First-principles data

Formula  Space group  Case  expt.  Method  Remark  Result
ZnHf₄Mg(101) surface  P4/mmm  12.2 Å film  -  HSEsol  -  computed band gap 0.00 eV
Sn₂CdPbTe₄  P2/m  neutral V_Cd, 32-atom cell, from the pure elements  -  HSE06  doubtful: it includes the strain energy of another functional's geometry  ΔE_f 1.22 eV
MoRb₂OBr₅  I4mm  substitutional vanadium impurity at the molybdenum site, 1 in 4  -  PBEsol+DMFT  -  largest long-lived d-shell local moment in the paramagnetic state 0.930 Bohr magnetons; max. d-shell μ_inst 1.765 Bohr magnetons
CuGaCl2I2  P1  neutral Cu vacancy, 36-atom cell  -  HSE06  -  computed widest gap in the density of states around E_F 3.367 eV; computed HOMO-LUMO gap 0.128 eV; maximum spin magnetic moment on a single atom 0.257 Bohr magnetons
HgAg₂GeS₂Se₂  C2  neutral Se_S, 32-atom cell, from the pure elements  -  LDA  -  ΔE_f 0.35 eV
CdAs₂ (cadmium diarsenide)  Pna2₁  -  CdAs2 (I4122): band gap = 1.0 eV (approximate value, crystalline)  HSE06  -  computed band gap 1.60 eV
ScCaSe₂(100) surface  P4/nmm  4.0 Å film  -  r2SCAN  -  electronic DOS in a window of about ±0.2 eV centered on the Fermi energy 0.524 states/eV per atom
ZnMo₃  Pm3̄n  neutral Hᵢ, 32-atom cell  -  PBEsol  -  electronic DOS in a window of about ±0.4 eV centered on the Fermi energy 0.643 states/eV per atom
vanadium dioxide(R)  -  (101) facet, 7.2 Å film  -  PBEsol  -  electronic DOS in a window of about ±0.2 eV centered on the Fermi energy 0.322 states/eV per atom; spin polarisation near the Fermi level 75.21 %; maximum spin magnetic moment on a single atom 1.313 Bohr magnetons
Hg₂CdZn₃O₆  Cm  -  -  MACE-MPA-0 (machine-learned potential)  -  mean atomic volume 13.6 Å³/atom
PtNiNa₄Se₄  Cm  -  -  PBEsol  -  hole conductivity effective mass (directional harmonic mean) 1.874 m_e; Voigt–Reuss–Hill shear modulus 14.32 GPa; VRH Young's modulus 37.98 GPa; maximum zone-centre vibrational frequency of the computational cell 273.6 cm-1; mixing energy relative to Na₂PtSe₂ and Na₂NiSe₂ in the Cmc21 structure 6.427 meV/atom; Hill-averaged Poisson ratio 0.326
W₂Sc₂C₃(001) surface  C2/m  15.5 Å film  -  r2SCAN  -  electronic DOS in a window of about ±0.2 eV centered on the Fermi energy 0.471 states/eV per atom
AlNbO₄ (aluminum niobate)  C2/c  -  -  LDA  -  computed band gap 2.70 eV
AlInSc₄N₆  Pmm2  neutral V_N (site 4 of 6), 48-atom cell  -  r2SCAN  -  average nearest-neighbor outward relaxation at the defect site 0.040 Å; maximum host-atom displacement 0.129 Å
Y8SbTe4Se3  R-3m  -  -  mBEEF  -  electronic DOS in a window of about ±0.4 eV centered on the Fermi energy 0.433 states/eV per atom
CoFe₄Si  P4/mmm  -  -  MACE-MPA-0 (machine-learned potential)  -  elastic stiffness coefficient c44 141.4 GPa; Hill-averaged Poisson ratio 0.288; polycrystalline longitudinal elastic wave velocity v_l 6.795 km/s; polycrystalline transverse sound velocity 3.706 km/s; Debye temperature derived from elastic moduli 546.6 K
TaZr₄Hf₃N₈  R3̄m  Bi_Zr (site 1 of 2), 1 in 8  -  PBEsol  -  substitution energy 7.20 eV
AlV₄MgC₂  P6̄m2  Pb_Al, 1 in 4  -  HSE06  -  electronic DOS in a window of about ±0.4 eV centered on the Fermi energy 0.433 states/eV per atom
ZrPt₃TeSe₇  P3m1  neutral Zrᵢ, 36-atom cell  -  r2SCAN+D3(BJ)  -  electronic DOS in a window of about ±0.4 eV centered on the Fermi energy 0.364 states/eV per atom
Ni₃Pt₄W₂  -  (100) thin film, about 8 Å thick (on the ordered crystal's own axes)  -  HSE06  -  computed band gap 0.00 eV
Na₃TaS₄ (sodium tetrathiotantalate)  I4̄2m  -  -  r2SCAN  -  CBM effective mass 1.13 m_e
Ca3PdCu  P21/m  (010) surface, 4.2 Å film  -  r2SCAN+SOC  -  electronic DOS in a window of about ±0.2 eV centered on the Fermi energy 0.627 states/eV per atom
AgAl6  R-3m  -  -  r2SCAN  -  mean atomic volume 16.1 Å³/atom
ZnMg₂N₂(100) surface  I4/mmm  9.4 Å film  -  GAM  -  work function φ 3.24 eV